Relaxed structures from a DFT study of Re at the coincidence interface of Mo(110) with Ti(0001)

They can include metastable forms and reference structures, such as a clean host or a free molecule. Learned potentials proposed many of the starting structures, and made any amorphous part.

A slab (Mo90ReTi56, net moment 11.3 μB), relaxed in r2SCAN with the first 29 atoms held:
147
Lattice="0 7.7175 0 -13.6428 0 0 0 0 33.23" pbc="T T F"
Ti -8.291 3.054 13.339
Ti -9.329 5.986 13.331
Ti -7.268 0.128 13.408
Ti -10.351 1.197 13.42
Ti -13.25 1.734 13.438
Ti -2.464 1.994 13.427
Ti -5.329 2.305 13.435
Ti -11.328 4.028 13.448
Ti -0.557 4.403 13.429
Ti -3.414 4.654 13.423
Ti -6.286 5.035 13.434
Ti -1.513 7.059 13.43
Ti -4.371 7.33 13.424
Ti -12.299 6.763 13.455
Mo -11.559 0.61 15.735
Mo -0.627 0.633 15.671
Mo -8.83 0.688 15.682
Mo -3.367 0.73 15.662
Mo -6.092 0.772 15.713
Mo -12.452 3.169 15.702
Mo -9.736 3.237 15.693
Mo -1.538 3.235 15.662
Mo -7.003 3.317 15.715
Mo -4.283 3.332 15.669
Mo -13.357 5.752 15.683
Mo -10.648 5.784 15.722
Mo -2.453 5.841 15.659
Mo -7.922 5.859 15.689
Mo -5.194 5.923 15.683
Ti -9.506 4.029 5.831
Ti -12.861 4.745 5.817
Ti -10.696 7.444 5.851
Ti -2.796 0.371 6.511
Ti -5.787 0.781 6.472
Ti -0.904 2.485 6.467
Ti -3.863 3.037 6.488
Ti -6.74 3.618 6.53
Ti -1.925 5.275 6.491
Ti -4.841 5.856 6.489
Ti -8.643 1.414 6.551
Ti -11.576 2.356 6.705
Ti -8.053 6.34 6.674
Ti -13.339 7.365 6.668
Re -10.961 5.408 7.251
Ti -8.57 3.274 8.532
Ti -0.309 4.309 8.465
Ti -10.372 0.748 8.578
Ti -7.3 0.387 8.743
Ti -2.484 2.107 8.707
Ti -5.445 2.514 8.674
Ti -3.498 4.75 8.658
Ti -6.369 5.346 8.714
Ti -1.534 7.022 8.713
Ti -4.4 7.534 8.671
Ti -13.284 1.509 8.758
Ti -12.345 6.542 9.047
Ti -11.276 3.666 9.059
Ti -9.25 5.948 9.06
Ti -6.739 3.498 11.045
Ti -1.896 5.341 11.041
Ti -2.884 0.359 11.093
Ti -5.721 0.801 11.105
Ti -8.697 1.315 11.083
Ti -11.678 1.945 11.15
Ti -0.939 2.688 11.085
Ti -3.879 3.077 11.104
Ti -12.736 4.828 11.138
Ti -4.77 5.783 11.095
Ti -9.591 4.078 11.159
Ti -7.558 6.278 11.17
Ti -10.69 6.992 11.181
Ti -0.088 7.667 11.173
Mo -10.629 1.949 17.926
Mo -13.371 1.957 17.889
Mo -7.922 1.991 17.935
Mo -5.189 1.994 17.886
Mo -2.458 1.976 17.866
Mo -11.542 4.52 17.91
Mo -8.825 4.548 17.943
Mo -0.636 4.533 17.877
Mo -6.104 4.572 17.895
Mo -3.368 4.557 17.867
Mo -12.458 7.097 17.901
Mo -9.724 7.104 17.94
Mo -7.016 7.144 17.914
Mo -4.279 7.134 17.875
Mo -1.547 7.113 17.869
Mo -11.558 0.685 20.131
Mo -8.821 0.688 20.138
Mo -6.088 0.691 20.123
Mo -3.365 0.694 20.108
Mo -0.642 0.683 20.112
Mo -12.466 3.253 20.123
Mo -9.735 3.263 20.138
Mo -6.996 3.261 20.131
Mo -4.273 3.269 20.111
Mo -1.551 3.259 20.108
Mo -13.375 5.824 20.117
Mo -10.648 5.834 20.136
Mo -7.906 5.831 20.136
Mo -5.181 5.841 20.115
Mo -2.457 5.835 20.106
Mo -2.457 1.975 22.346
Mo -3.364 4.548 22.345
Mo -0.641 4.548 22.347
Mo -4.272 7.12 22.347
Mo -1.55 7.12 22.346
Mo -13.375 1.975 22.35
Mo -10.644 1.974 22.361
Mo -7.912 1.975 22.36
Mo -5.181 1.975 22.352
Mo -11.555 4.546 22.36
Mo -8.822 4.547 22.36
Mo -6.091 4.548 22.356
Mo -12.466 7.12 22.355
Mo -9.733 7.119 22.361
Mo -7.001 7.121 22.359
Mo -11.556 0.689 24.595
Mo -8.823 0.689 24.599
Mo -6.09 0.688 24.594
Mo -3.365 0.689 24.588
Mo -0.64 0.689 24.589
Mo -12.466 3.262 24.593
Mo -9.734 3.261 24.599
Mo -7 3.261 24.596
Mo -4.273 3.261 24.59
Mo -1.549 3.261 24.587
Mo -13.374 5.834 24.591
Mo -10.645 5.834 24.597
Mo -7.911 5.834 24.598
Mo -5.181 5.833 24.592
Mo -2.457 5.834 24.587
Mo -13.375 1.978 26.719
Mo -10.645 1.978 26.72
Mo -7.912 1.972 26.719
Mo -5.181 1.972 26.718
Mo -2.456 1.975 26.717
Mo -8.823 4.547 26.719
Mo -6.091 4.544 26.719
Mo -3.364 4.546 26.718
Mo -11.556 4.55 26.719
Mo -0.641 4.551 26.718
Mo -12.466 7.123 26.719
Mo -9.734 7.122 26.719
Mo -7.001 7.117 26.719
Mo -4.272 7.117 26.718
Mo -1.549 7.122 26.718
